Simulation summary

## diamond cubic Si (Fd-3m), Al on Si's site next to Al on Si's site, charge -1, spin 1/2, about D3d symmetry, nucleus: Si with 4 Si at 2.36 Å, 4.37 Å from the atom with the most spin, mean of 6 alike
HSE06 results
remark: the isotropic part lacks core polarization
²⁹Si a_iso: 1.57 MHz
²⁹Si dipolar hyperfine coupling T (A∥ = a_iso + 2T): -0.16 MHz

## sinoite (disilicon dinitride oxide), vacant N site, charge +2, spin 1/2, about C1 symmetry, nucleus: Si with 1 O at 1.62 Å and 3 N at 1.71 to 1.75 Å, 2.91 Å from the atom with the most spin
HSE06 results
remark: this charge is never the stable one; the isotropic part lacks core polarization
²⁹Si a_iso: -12.9 MHz
²⁹Si dipolar hyperfine coupling T (A∥ = a_iso + 2T): -1.30 MHz

## β-silicon nitride, C–Al complex (C(Si)–Al(Si)), charge 0, spin 1/2, about C1 symmetry, nucleus: Si with 4 N at 1.72 to 1.74 Å, 1.72 Å from the atom with the most spin, the lower in isotropic coupling's size of 2 such
HSE06 results
remark: the isotropic part lacks core polarization
²⁹Si a_iso: 29.8 MHz
²⁹Si dipolar hyperfine coupling T (A∥ = a_iso + 2T): -0.78 MHz

## α-quartz silica, N–Mg complex (N(O)–Mg(Si)), charge +2, spin 1/2, about C1 symmetry, nucleus: Si with 4 O at 1.59 to 1.70 Å, 2.71 Å from the atom with the most spin
DD-PBE0 on HSE06 geometries results
remark: the isotropic part lacks core polarization
²⁹Si a_iso: -14.0 MHz
²⁹Si dipolar hyperfine coupling T (A∥ = a_iso + 2T): -1.64 MHz